gallium arsenate (GaAsO₄) in No. 20
functional: HSE06
calculated minimum direct band gap: 5.41 eV

Sr₂PtGa in No. 160
functional: r²SCAN+rVV10
formation energy per atom: -0.7 eV/atom

GeSiS4 in I-4
functional: r²SCAN+rVV10
compression modulus: 30 GPa

Ti3VMo in C2/m
functional: r2SCAN
volumetric mass density: 5.99 g cm⁻³
energy above the lowest-energy combination of other phases: 16 meV/atom
cohesive energy Ec: 4.91 eV/atom
DOS at the Fermi level: 1.08 per eV per atom